Calculated properties

| formula | symmetry | case | method | calculated lowest direct band-gap energy E_dir [eV] |
|---|---|---|---|---|
| monoclinic ordered SnPtS3.5Se0.5 | Cm, monoclinic | ultrathin sheet, 1-layer | PBE+D3(BJ) | 1.834 |